A C atom (bonded to 4 Si at 1.79 to 1.86 Å; 2.7 Å from the defect's centre; 1.6 Å into the 4H-SiC from the interface at the Si face (0001) of 4H-SiC) at interstitial H (charge 0; spin moment 1 μB; 1.1 Å into the amorphous SiO2 from the interface at the Si face (0001) of 4H-SiC) in a stack of nitrided SiO2 on the (0001) and (000-1) faces of 4H-SiC was studied in hybrid DFT (HSE06) (remark: one small model of the interface), where its carbon partial atomic charge (IAO scheme, ground state) equals -1.09 e.